Simulation summary

compound & system & method & remark & vertical level above valence band of β-Ga2O3 (charge +1 to 0) [eV] & structural relaxation energy after vertical charging, q = +1 to q = 0 [eV] & configuration coordinate displacement ΔQ for the +1/0 transition [amu^½ Å] \\
\hline
near-interface O vacancy in a-SiO$_2$/β-Ga$_2$O$_3$(010) & at a depth of 4.3 Å in amorphous SiO$_2$ from interface 1, 2-fold coordinated by Si & DFT-HSE06 & one site in one model; a metastable level; this method missed its lab check & 3.35 & 2.07 & 2.6 \\